the Ca–Rh pair (neutral atoms, isolated) (pair energy minus the sum of the isolated-atom energies, lowest state found) was studied in scalar-relativistic LDA (remark: not checked against measurements), where its interaction energy (0.25 Å apart) equals 9374.3 eV, its interaction energy (0.3 Å apart) equals 6246.4 eV, its interaction energy (0.35 Å apart) equals 4229.3 eV, its interaction energy (0.4 Å apart) equals 2941.8 eV, its interaction energy (0.45 Å apart) equals 2116.2 eV and its interaction energy (0.5 Å apart) equals 1559.9 eV.